Simulation summary

* a-InGaZnO4 at a low density of 5.24 g/cm³, Zn atom (bonded to 4 O; 3.31 Å from the defect) at an O vacancy holding one H (charge +1; as H on metal; the missing O was bonded to 1 Ga and 2 Zn; nearest metals Ga at 1.9 Å, Zn at 2.1 Å, Zn at 2.2 Å, Zn at 3.0 Å and Ga at 3.0 Å): HSE06 on r2SCAN geometries (remark: such values missed their lab check; a learned potential made the glass; includes a lasting rearrangement of the glass) zinc-67 quadrupolar coupling C_Q 20.5 MHz